First-principles data

Calculations on the etch step (*Si)GeCl3 + Cl(g) → *Si• + GeCl4(g) (Cl• breaking the last Ge-Si back bond, from the Ge side; once the site has reacted with 2 Cl2) on Cl-terminated Si0.5Ge0.5(100)-(2×1) surface with one Cl per dimer atom (initial bond lengths at one Ge site: Ge–Cl 2.17, 2.17, 2.17 Å, Ge–Si 2.52 Å, cell area 1.22 nm²) with rev-vdW-DF2//r²SCAN+rVV10 (remark: r2SCAN+rVV10 missed its lab check on barriers; includes the strain of a crowded layer; one random arrangement of the alloy; semilocal DFT tends to lower or remove radicals' barriers; without the halogen atom's spin-orbit coupling) yield an energy of the transition state relative to the isolated reactants of -0.24 eV.
Calculations on the etch step (*Si)SiF3 + Cl(g) → *Si• + SiClF3(g) (Cl• breaking the last Si-Si back bond; once the site has reacted with 2 F2) on silicon (100)-(2×1) with a single fluorine on each dimer atom (cell area 1.18 nm²) with HSE06-D3(BJ)//r²SCAN+rVV10 (remark: this method missed its lab check on barriers; a barrierless path may exist; its electronic state is in doubt; semilocal DFT tends to lower or remove radicals' barriers; without the halogen atom's spin-orbit coupling) yield an energy of the transition state relative to the isolated reactants of 0.26 eV.
With PBE0-D3(BJ) on r²SCAN+rVV10 geometries, we obtain for the reaction Si-O + HBr → Si-Br + H-O of one molecule with one Si-O bond in BPSG (Si28B6P4O75 model, Si:B:P = 14:3:2) (mean value for 3 representative bonds) (remark: barely checked against measurements; the glass is a bond-switching model; probably about 0.2 eV too low, to judge by coupled cluster on molecules; at some sites the attacked bond doesn't fully break) a barrier height ΔE‡ relative to the infinitely separated molecule and glass of 1.72 eV and an E_act with respect to the molecule's most favorable state next to the bond of 2.05 eV.
Calculations on the reaction Si-N + HBr → Si-Br + H-N of one molecule with one Si-N bond in vitreous Si4O5N2 (for one typical Si–N bond of length 1.73 Å, Si bound to 3 O and 1 N, departing N bound to 3 Si, Si–N–Si angles of 111° and 117° to this bond) with r²SCAN on r²SCAN+rVV10 geometries (remark: barely checked against measurements; a learned potential made the glass; probably about 0.2 eV too low, to judge by coupled cluster on molecules; the highest of 2 saddles; the attacked bond doesn't fully break) yield a barrier height ΔE‡ relative to the infinitely separated molecule and glass of 2.33 eV and an E_act with respect to the molecule's most favorable state next to the bond of 2.43 eV.
With rev-vdW-DF2//r²SCAN+rVV10, we obtain for the reaction O-H* + TaCl5 → O-TaCl4* + HCl (first ligand exchange) on m-ZrO2(-111) surface hydroxylated with 4.5 bridge-bonded OH per nm² (surface supercell of 1.33 nm²) (remark: r2SCAN+rVV10 missed its lab check on barriers; the saddle covers only part of the step) an apparent activation energy (TS relative to the separated reactants) of -1.81 eV and an overall barrier height, largest energy difference between any state and a later, higher one, counting desorption of 0.99 eV.
Calculations on the reaction S-S + H2O → S-OH + H-S of one molecule with one S-S bond in vitreous GeS2 (at one typical 2.02 Å bond, attacked S bonded to 1 S and 1 Ge, leaving S bonded to 1 S and 1 Ge at 105° to the bond) with PBE0-D3(BJ) on r²SCAN+rVV10 geometries (remark: barely checked against measurements; a learned potential made the glass; probably about 0.2 eV too low, to judge by coupled cluster on molecules; the highest of 2 saddles) yield a barrier height ΔE‡ relative to the infinitely separated molecule and glass of 2.67 eV and an E_act with respect to the molecule's most favorable state next to the bond of 2.99 eV.
Calculations on the reaction Hf-O + HCl → Hf-Cl + H-O of one molecule with one Hf-O bond in amorphous Hf2Si2O5N2 (at one 2.02 Å bond picked for a low transition state, with the attacked Hf bonded to 3 O and 2 N, and the leaving O to 1 Si and 1 Hf at an angle of 104° to the bond) with rev-vdW-DF2 on r²SCAN+rVV10 geometries (remark: barely checked against measurements; a learned potential made the glass; probably about 0.2 eV too low, to judge by coupled cluster on molecules; the search is unsure in glasses with a metal; the attacked bond doesn't fully break) yield a barrier height ΔE‡ relative to the infinitely separated molecule and glass of 0.36 eV and an E_act with respect to the molecule's most favorable state next to the bond of 0.08 eV.
Calculations on the etch step (*N)2(*NH)Si(SH) + HF(g) + H2O(g) → (*N)2SiF(SH) + *NH2 + H2O(g) (HF breaking the Si-N back bond (to *NH), with H2O as the proton's relay) on β-phase Si3N4 (0001) surface functionalized with NH2 at 6.0 groups/nm² and NH at 6.0 groups/nm² (in-plane cell area of 1.50 nm²) with HSE06-D3(BJ)//r²SCAN+rVV10 (remark: r2SCAN+rVV10 missed its lab check on barriers; a higher saddle may lie on the way; the path runs on past a lower adduct) yield an E(TS) − E(separated reactants) of 0.99 eV and a reverse activation energy from an intermediate of 1.22 eV.
Calculations on the reaction SiH2(g) → SiH2* (addition to dangling bonds; the Si atom bridges the two sites) at two neighbouring top atoms (bare C and bare C) on otherwise H-covered diamond(111) (0.88 nm² cell) with RPBE//r²SCAN+rVV10 (remark: r2SCAN+rVV10 missed its lab check on barriers; a lower path may exist; a spin crossing wasn't calculated; a structure isn't fully relaxed; its electronic state is in doubt) yield an apparent activation energy (TS relative to the separated reactants) of -2.01 eV.
Calculations on the etch step (*O)3Si(OH) + HF(g) + NH3(g) → (*O)3SiF + H2O(g) + NH3(g) (HF replacing OH, with NH3 as the proton's relay) on α-quartz SiO2(10-10) with 7.6 vicinal silanols per nm² (1.31 nm² cell) with HSE06-D3(BJ)//r²SCAN+rVV10 with a CCSD(T) cluster correction (remark: r2SCAN+rVV10 missed its lab check on barriers; a higher saddle may lie on the way; the saddle covers only a later part of the step) yield an E(TS) − E(separated reactants) of -0.29 eV.
With r²SCAN on r²SCAN+rVV10 geometries, we obtain for the reaction Si-O + CH3OH → Si-OCH3 + H-O of one molecule with one Si-O bond in amorphous silicon oxycarbide with 9% C and no H (modelled as Si42C10O64) (mean over 3 typical bonds) (remark: barely checked against measurements; the glass is a bond-switching model; probably about 0.2 eV too low, to judge by coupled cluster on molecules) a barrier height ΔE‡ relative to the infinitely separated molecule and glass of 2.03 eV.
Calculations on the reaction C=C + NH3 → C(NH2)-CH of one molecule with one C=C bond in C96H54 model of a-C:H at 36 at% H (at one 1.36 Å bond picked for a low transition state, with the attacked C bonded to 3 C, and the double bond's other C to 3 C at angles of 117° and 124° to the bond) with PBE0-D3(BJ) on r²SCAN+rVV10 geometries (remark: barely checked against measurements; the glass is a bond-switching model; probably about 0.2 eV too low, to judge by coupled cluster on molecules) yield a barrier height ΔE‡ relative to the infinitely separated molecule and glass of 1.71 eV and an E_act with respect to the molecule's most favorable state next to the bond of 1.14 eV.
With rev-vdW-DF2//r²SCAN+rVV10, we obtain for the reaction O-H* + Si2Cl6 → O-Si(SiCl3)Cl2* + HCl (first ligand exchange; SiCl3 = trichlorosilyl) on wurtzite-phase ZnO(10-10) carrying 3.0 terminal OH/nm², 3.0 bridging OH/nm² and 3.0 H2O/nm² (surface supercell of 1.34 nm²) (remark: r2SCAN+rVV10 missed its lab check on barriers; a barrierless path may exist; a lower path may exist) an apparent activation energy (TS relative to the separated reactants) of -0.13 eV, a reverse activation energy from an intermediate of 0.88 eV and an overall barrier height, largest energy difference between any state and a later, higher one, counting desorption of 0.40 eV.
Calculations on the reaction Ca-O + NH3 → Ca-NH2 + H-O of one molecule with one Ca-O bond in vitreous CaMgSi2O6 (typical site, 2.44 Å Ca–O bond between the attacked Ca (bonded to 5 O) and the leaving O (bonded to 1 Si, 1 Mg and 2 Ca, at 90°, 95° and 123° to the bond)) with r²SCAN+rVV10 (remark: barely checked against measurements; a learned potential made the glass; other bonds change too; probably about 0.2 eV too low, to judge by coupled cluster on molecules; the search is unsure in glasses with a metal; a higher saddle may lie on the way) yield a barrier height ΔE‡ relative to the infinitely separated molecule and glass of 2.14 eV and an E_act with respect to the molecule's most favorable state next to the bond of 1.87 eV.
Calculations on the reaction InMe3 → InMe2* + Me* (dissociative adsorption) on bare Cu2O(111) (simulation cell of area 1.24 nm²) with rev-vdW-DF2//r²SCAN+rVV10 (remark: r2SCAN+rVV10 missed its lab check on barriers; a lower path may exist; the reference surface relaxed to a lower form; the surface rearranged as it relaxed) yield a ΔE‡ relative to separated reactants of -1.38 eV and a reverse activation barrier Ea,r of 0.33 eV.
With r²SCAN+rVV10, we obtain for the reaction Si-C + H2S → Si-SH + H-C of one molecule with one Si-C bond in organosilicate glass (SiCOH) with CH2 as a quarter of its bridges (modelled as Si32C16O48H32) (mean over 3 typical bonds) (remark: barely checked against measurements; the glass is a bond-switching model; probably about 0.2 eV too low, to judge by coupled cluster on molecules) a barrier height ΔE‡ relative to the infinitely separated molecule and glass of 2.43 eV and an E_act with respect to the molecule's most favorable state next to the bond of 2.95 eV.
With HSE06-D3(BJ)//r²SCAN+rVV10 with a CCSD(T) cluster correction, we obtain for the reaction Cl(g) + H* → HCl(g) (abstraction by a radical) at a surface Si atom on H-terminated Si(111) (simulation cell of area 1.15 nm²) (remark: r2SCAN+rVV10 missed its lab check on barriers; a lower path may exist; a state is metallic, and so sensitive to the k-mesh; its electronic state is in doubt; other bonds change too) a ΔE‡ relative to separated reactants of -0.38 eV and a back-reaction barrier from the surface-bound products of 0.72 eV.
Calculations on the reaction Sn-O + NH3 → Sn-NH2 + H-O of one molecule with one Sn-O bond in amorphous SnO2 (at one 2.07 Å bond picked as typical, with the attacked Sn bonded to 5 O, and the leaving O to 3 Sn at angles of 113° and 128° to the bond) with r²SCAN+rVV10 (remark: barely checked against measurements; a learned potential made the glass; other bonds change too; probably about 0.2 eV too low, to judge by coupled cluster on molecules; the search is unsure in glasses with a metal; the attacked bond doesn't fully break; includes a lasting rearrangement of the glass) yield a barrier height ΔE‡ relative to the infinitely separated molecule and glass of 2.97 eV.
Calculations on the reaction Si-N + H2S → Si-SH + H-N of one molecule with one Si-N bond in vitreous Si2N2O (for one typical Si–N bond of length 1.75 Å, Si bound to 1 O and 3 N, departing N bound to 3 Si, Si–N–Si angles of 87° and 134° to this bond) with PBE0-D3(BJ) on r²SCAN+rVV10 geometries (remark: barely checked against measurements; a learned potential made the glass; probably about 0.2 eV too low, to judge by coupled cluster on molecules; the attacked bond doesn't fully break) yield a barrier height ΔE‡ relative to the infinitely separated molecule and glass of 3.51 eV and an E_act with respect to the molecule's most favorable state next to the bond of 3.61 eV.
Calculations on the reaction Si-Si + HBr → Si-Br + H-Si of one molecule with one Si-Si bond in a-Si:H with C_H = 10 at.% (simulation cell: H12Si108) (one site selected for a low TS, d(Si–Si) = 2.43 Å, neighbors: 4 Si (attacked atom), 4 Si (leaving atom), angles to the bond at the leaving atom = 94°, 104°, 126°) with r²SCAN+rVV10 (remark: barely checked against measurements; a learned potential made the glass; some cells of the glass have a lower form; probably about 0.2 eV too low, to judge by coupled cluster on molecules) yield a barrier height ΔE‡ relative to the infinitely separated molecule and glass of -0.06 eV.
Calculations on the reaction Si-O + H2 → Si-H + H-O of one molecule with one Si-O bond in amorphous Zn2SiO4 (at one 1.62 Å bond picked for a low transition state, with the attacked Si bonded to 4 O, and the leaving O to 1 Si and 2 Zn at angles of 120° and 141° to the bond) with rev-vdW-DF2 on r²SCAN+rVV10 geometries (remark: barely checked against measurements; a learned potential made the glass; other bonds change too; probably about 0.2 eV too low, to judge by coupled cluster on molecules; the search is unsure in glasses with a metal; reducing the cations instead may be far more favourable; the attacked bond doesn't fully break) yield a barrier height ΔE‡ relative to the infinitely separated molecule and glass of 1.42 eV and an E_act with respect to the molecule's most favorable state next to the bond of 0.83 eV.
Calculations on the reaction Ta-O + H2S → Ta-SH + H-O of one molecule with one Ta-O bond in vitreous Ta2O5 (for one 1.84 Å Ta–O bond chosen for its low-energy transition state, attacked Ta coordinated by 6 O, leaving O by 2 Ta, Ta–O–Ta angle 141°) with rev-vdW-DF2 on r²SCAN+rVV10 geometries (remark: barely checked against measurements; a learned potential made the glass; other bonds change too; probably about 0.2 eV too low, to judge by coupled cluster on molecules; the search is unsure in glasses with a metal; the attacked bond doesn't fully break; a higher saddle may lie on the way) yield a barrier height ΔE‡ relative to the infinitely separated molecule and glass of 0.87 eV.
Calculations on the reaction Mg-O + H2 → Mg-H + H-O of one molecule with one Mg-O bond in amorphous MgSiO3 (at one 2.01 Å bond picked for a low transition state, with the attacked Mg bonded to 4 O, and the leaving O to 1 Si and 3 Mg at angles of 88°, 91° and 122° to the bond) with r²SCAN+rVV10 (remark: barely checked against measurements; a learned potential made the glass; other bonds change too; probably about 0.2 eV too low, to judge by coupled cluster on molecules; the search is unsure in glasses with a metal; includes a lasting rearrangement of the glass; a higher saddle may lie on the way) yield a barrier height ΔE‡ relative to the infinitely separated molecule and glass of 1.21 eV.
Calculations on the reaction B-N + HBr → B-Br + H-N of one molecule with one B-N bond in amorphous sp²-BN (attack at the B of one BN3 unit, 1.44 Å bond taken as typical, leaving N shared by 3 B at 110° and 119° to this bond) with r²SCAN on r²SCAN+rVV10 geometries (remark: barely checked against measurements; the glass is a bond-switching model; probably about 0.2 eV too low, to judge by coupled cluster on molecules; the highest of 3 saddles) yield a barrier height ΔE‡ relative to the infinitely separated molecule and glass of 3.24 eV and an E_act with respect to the molecule's most favorable state next to the bond of 2.34 eV.
Calculations on the reaction Si-O + H2 → Si-H + H-O of one molecule with one Si-O bond in vitreous Al2SiO5 (at a representative 1.62 Å Si–O bond, with the attacked Si coordinated by 5 O, and the leaving O by 1 Si and 2 Al at 93° and 132° to that bond) with r²SCAN+rVV10 (remark: barely checked against measurements; a learned potential made the glass; other bonds change too; probably about 0.2 eV too low, to judge by coupled cluster on molecules; the search is unsure in glasses with a metal; the attacked bond doesn't fully break) yield a barrier height ΔE‡ relative to the infinitely separated molecule and glass of 2.70 eV and an E_act with respect to the molecule's most favorable state next to the bond of 2.49 eV.
Calculations on the reaction B-N + HBr → B-Br + H-N of one molecule with one B-N bond in amorphous SiBCN with 8% H (modelled as Si28B24N54C8H10) (at one 1.47 Å bond picked for a low product, with the attacked B bonded to 3 N, and the leaving N to 3 B at angles of 96° and 118° to the bond) with r²SCAN on r²SCAN+rVV10 geometries (remark: barely checked against measurements; the glass is a bond-switching model; this glass's gap and easiest reactions may be those of defects; probably about 0.2 eV too low, to judge by coupled cluster on molecules; the attacked bond doesn't fully break) yield a barrier height ΔE‡ relative to the infinitely separated molecule and glass of 1.68 eV and an E_act with respect to the molecule's most favorable state next to the bond of 1.67 eV.
With r²SCAN on r²SCAN+rVV10 geometries, we obtain for the reaction Si-O + CH3OH → Si-OCH3 + H-O of one molecule with one Si-O bond in amorphous SiOCN with 11% H (modelled as Si40O40N18C10H14) (at one 1.6 Å bond picked as typical, with the attacked Si bonded to 3 O and 1 C, and the leaving O to 2 Si at an angle of 120° to the bond) (remark: barely checked against measurements; the glass is a bond-switching model; probably about 0.2 eV too low, to judge by coupled cluster on molecules; the attacked bond doesn't fully break; a higher saddle may lie on the way) a barrier height ΔE‡ relative to the infinitely separated molecule and glass of 2.59 eV and an E_act with respect to the molecule's most favorable state next to the bond of 3.04 eV.